{"formula": "PtTe2", "sg": "P-3m1, trigonal", "xc": "PET-OMAD-S (machine-learned potential)", "lowest Γ-point phonon frequency excluding acoustic modes (imaginary reported as negative) [cm^-1]": 105.3}
{"formula": "W2AlN", "sg": "P63/mmc", "xc": "PET-OMAD-S (machine-learned potential)", "VRH shear modulus G [GPa]": 95.03, "E_Hill [GPa]": 252.8, "elastic stiffness c11 [GPa]": 372.9, "elastic stiffness c12 [GPa]": 203.9, "elastic stiffness c13 [GPa]": 167.8, "elastic stiffness c33 [GPa]": 408.3}